ordered Cd0.8Zn0.2Se (space group #160)
functional: Boltzmann equation in r²SCAN
relative coherence contribution to the lattice thermal conductivity at 300 K (BTE, r2SCAN): 2.85 %
highest-to-lowest directional ratio of lattice thermal conductivity κl at 300 K obtained by solving the BTE with r2SCAN force constants: 1.00
κ_lat along the lowest-conductivity axis (T = 300 K, BTE, r²SCAN): 4.41 W/mK
⟨Γ/ω⟩ (phonon BTE, r2SCAN, 300 K): 2.54 %
average κL (r2SCAN, 300 K): 4.41 W/mK

HfGeTe4 (space group Cmc21)
functional: Boltzmann equation in r²SCAN+D4
relative coherence contribution to the lattice thermal conductivity at 300 K (BTE, r2SCAN): 1.47 %
Tr(κL)/3 at 300 K from DFT (r2SCAN) and the Boltzmann transport equation: 3.14 W/mK
mean relative phonon linewidth at 300 K (dispersion-corrected r2SCAN): 1.3 %
lattice thermal conductivity along the least conductive direction at 300 K (dispersion-corrected r2SCAN): 0.749 W/mK
highest-to-lowest directional ratio of lattice thermal conductivity κl at 300 K obtained by solving the BTE with r2SCAN force constants: 8.45